DFT results

Calculations on AlGaSTeSe (P1) (P1 ordered phase, 43% dissimilar pairs) with AM05 (remark: doubtful: it includes the strain energy of another functional's geometry) yield an energy relative to the P1 order with 71% unlike pairs of 4.351 meV/atom.